crystal	space group	method	result
tetragonal silica (SiO2)	I-42d, #122	DFT (r2SCAN)	average Bader charge of Si 3.37 e; average Bader charge of O -1.68 e
antiperovskite Sc3TlC	-	DFT (r2SCAN)	average Bader charge of Sc 1.57 e; average Bader charge of Tl -2.35 e; average Bader charge of C -2.38 e
monoclinic Ir1 Sc2 Si1	P21/m, #11	DFT (r2SCAN)	average Bader charge of Sc 1.54 e; average Bader charge of Ir -2.16 e; average Bader charge of Si -0.92 e
triclinic Ba1 Bi1 Ce1 O6 Sr1	P-1, #2	DFT (r2SCAN)	average Bader charge of Ba 1.58 e; average Bader charge of Sr 1.63 e; average Bader charge of Ce 2.30 e; average Bader charge of Bi 2.23 e; average Bader charge of O -1.29 e
rhombohedral Co1 Ni1 Pd2 Te6	R3, #146	DFT (r2SCAN)	average Bader charge of Ni 0.20 e; average Bader charge of Co 0.26 e; average Bader charge of Pd -0.15 e; average Bader charge of Te -0.03 e
Sr2Hf3S8	C2/m	r²SCAN+rVV10	average Bader charge of Sr 1.57 e; average Bader charge of Hf 2.27 e; average Bader charge of S -1.25 e
Ba2YFeO5	P21/c	r²SCAN+U	average Bader charge of Ba 1.55 e; average Bader charge of Y 2.20 e; average Bader charge of Fe 1.72 e; average Bader charge of O -1.40 e
tetragonal Ga4 Ir1 Pd3 Sr2	P-4m2, #115	DFT (r2SCAN)	average Bader charge of Sr 1.41 e; average Bader charge of Ir -1.11 e; average Bader charge of Pd -0.91 e; average Bader charge of Ga 0.25 e